Simulation summary

1. trigonal MnSeF (P3m1, trigonal): r²SCAN+rVV10 volume 17.5 Å³ per atom